Calculations on C6H9BBr3P (P21/c) with HSE06 yield a calculated energy band gap of 5.00 eV.